Computed values

PBEsol + spin-orbit coupling run on cubic ZrHg3 in Pm-3m finished: bulk resistivity at room temperature = 47.0 μΩ·cm